DFT (r2SCAN) gives Ti4WSiB2 [I4/mcm] a volume per atom of 13.2 Å³/atom.